Within PBEsol, In<sub>3</sub>GaAlN<sub>5</sub> (Cm) is found to have a volume of 12 Å^3/atom.

In experiments on HgS (F-43m), the C11 is 81.3 GPa (cubic), the C12 is 62.2 GPa (β, 300 K) and the C44 is 26.4 GPa (cubic). Within LDA, zinc-blende mercury sulfide is found to have a Voigt–Reuss–Hill shear modulus of 15.91 GPa, an isotropic Young's modulus in the Voigt–Reuss–Hill (VRH) scheme of 44.23 GPa, an elastic tensor component C<sub>11</sub> of 77.73 GPa, an elastic tensor component C<sub>12</sub> of 61.52 GPa, an elastic tensor component C<sub>44</sub> of 24.93 GPa and a Poisson's ratio (Hill) of 0.390.

SnPb<sub>2</sub>SeTe<sub>2</sub> (P3m1) was studied in r2SCAN+rVV10 (remark: doubtful), where its directionally averaged hole effective mass (harmonic mean) equals 0.093 m_0.

Within PBE+D3, ordered InTe₀.₂₅Se₀.₂₅S₀.₅ (P3m1) is found to have a calculated VBM–CBM gap of 0.3 eV.